First-principles data

* Si2 Sn1 (Pm), neutral tin vacancy (site 1 of 4), 24-atom supercell, Sn-rich conditions: optB88-vdW formation energy 1.6 eV
* MgOsO4 (Cmmm): PBEsol (remark: without LO-TO splitting) highest zone-center phonon 851 cm-1
* Al3 La3 Si2 Zn1 (P-62m), (10-10) facet, slab thickness = 6.2 Å: HSE06 (remark: doubtful: it includes the strain energy of another functional's geometry) surface energy 1.0 J/m2
* Sc1 Si1 Zr1 (P4/nmm), neutral zirconium vacancy, 24-atom simulation cell: PBEsol density of states within about 0.4 eV of the Fermi level 0.920 states/eV per atom
* Al1 Cs1 Se2 (C2/c), (100) facet, slab thickness = 10.6 Å: PBEsol ionization potential 4.8 eV
* Br2 Cl1 Cr1 (C2/m), two-dimensional (2D) nanosheet, layer count 1: rev-vdW-DF2 magnetic moment 0.8 μB/atom
* Ge1 Sb1 Ta1 (P4/nmm), (100) facet, slab thickness = 5.6 Å: PBEsol work function 4.6 eV
* Nb3 Ti4 (I4/mmm): r2SCAN density of states within about 0.2 eV of the Fermi level 1.730 states/eV per atom
* Pt2Si3 (P63/mmc), Ni substituting for Si (4-fold site), 1 in 18: r2SCAN+rVV10 density of states within about 0.4 eV of the Fermi level 0.287 states/eV per atom
* Nb1 Pt2 S1 Se2 Te3 (Cm): rev-vdW-DF2 formation energy -0.4 eV/atom
* K2 S1 Sr2 Te2 (Immm): BEEF-vdW volume 38 Å³/atom
* N1 Sc3 Si1 (P4/mbm), (100) facet, slab thickness = 12.1 Å: HSE06 (remark: doubtful: it includes the strain energy of another functional's geometry) surface energy 1.4 J/m2
* MnPd4Cu4 (I4/mmm): MACE-MPA-0 (machine-learned potential) bulk modulus 145 GPa
* As1 P6 Sb1 (R3): r2SCAN shear modulus (Hill average) 19.67 GPa, Young's modulus (Hill average) 50.77 GPa, elastic constant C11 70.21 GPa, elastic constant C12 33.30 GPa, elastic constant C13 26.77 GPa, elastic constant C33 54.40 GPa
* Al1 Fe2 La1 O6 (Imm2): PBEsol+DMFT largest lasting moment of a d shell in the paramagnet 4.665 μB, largest instantaneous moment of a d shell 4.695 μB
* Al2 Ba1 Mg5 (Immm): MS-PBEl density of states within about 0.4 eV of the Fermi level 0.407 states/eV per atom
* Mo1 Nb1 S10 Ta3 (R3m): rVV10 density of states within about 0.4 eV of the Fermi level 0.552 states/eV per atom
* Fe3Sn, (10-10) film, about 9 Å thick: HSE03 (remark: doubtful) work function 4.4 eV
* Co2 Fe11 Ni1 Pt2 (Pmm2): r2SCAN density of states within about 0.4 eV of the Fermi level 0.627 states/eV per atom, spin polarisation near the Fermi level -56.91 %, largest spin moment on one atom 3.147 μB
* TiCu2, (10-10) film, about 7 Å thick, with Ir for the outermost Cu: LDA density of states within about 0.2 eV of the Fermi level 0.913 states/eV per atom
* Pt4 Ru1 (I4/m), neutral interstitial hydrogen, 30-atom simulation cell: HSE06 density of states within about 0.4 eV of the Fermi level 0.875 states/eV per atom
* Ga1 Ni3 Te2 (P63/mmc), two-dimensional (2D) nanosheet, layer count 2: PBEsol+DMFT largest lasting moment of a d shell in the paramagnet 0.086 μB, largest instantaneous moment of a d shell 0.997 μB, mass enhancement of the quasiparticles 1.312
* Ca2 Ir1 Sr1 (Cmcm), neutral calcium on the strontium site, 24-atom simulation cell: PBEsol density of states within about 0.4 eV of the Fermi level 0.516 states/eV per atom
* Cu1 Hf3 (P4/mmm), (110) facet, slab thickness = 4.4 Å: HSE06 density of states within about 0.2 eV of the Fermi level 0.624 states/eV per atom
* VP4 (vanadium tetraphosphide), (001)-cut slab, approximately 8 Å thick, with Sb on the outermost P sites: PBEsol+DMFT largest lasting moment of a d shell in the paramagnet 0.728 μB, largest instantaneous moment of a d shell 2.004 μB, mass enhancement of the quasiparticles 1.621
* Ag1 Ge2 La2 Pd1 (P-6m2), neutral interstitial nitrogen, 24-atom supercell, elemental reference states: HSE06 (remark: doubtful: it includes the strain energy of another functional's geometry) formation energy -0.4 eV
* Ba1 Li2 Si1 Te4 (I-42m), (100) facet, slab thickness = 7.5 Å: PET-MAD-S 1.6 (machine-learned potential) surface energy 0.3 J/m2
* Cu2 P2 Sn1 (P-3m1): SOGGA density of states within about 0.2 eV of the Fermi level 0.427 states/eV per atom
* Al2 Ga1 Ni4 Y1 (R-3m): HSE06 calculated band gap 0.0 eV
* Sc4Rh2CuZn (R-3m): HSE06 calculated band gap 0.0 eV
* Au1 Hf1 N1 Ti1 (Cmcm), (001) facet, slab thickness = 8.6 Å: r2SCAN work function 3.9 eV
* Ca2 N1 Sr1 Zn1 (P4/mmm), neutral interstitial nitrogen, 30-atom simulation cell: HSE06 density of states within about 0.4 eV of the Fermi level 0.487 states/eV per atom